Computed values

Crystal; Symmetry; Method; Remark; Energy of mixing from ZrTiNbN3 and HfTiNbN3 in the Imm2 structure [meV/atom]
monoclinic HfZrTi2Nb2N6; No. 5; SCAN; doubtful: it includes the strain energy of another functional's geometry; 0.309